Simulation summary

* wurtzite gallium(III) nitride, Mn–Li complex (MnGa–LiGa), spin-1/2 center with charge +1, near-Cs symmetry: DD-PBE0 on HSE06 geometries (remark: the ground state is unsure; may not be the lowest state of this charge; may be spin-contaminated) integrated spin density summed over all Ga sites 0.11 electrons, integrated spin density summed over all Li sites -0.02 electrons, integrated spin density summed over all Mn sites 2.04 electrons, integrated spin density summed over all N sites -1.14 electrons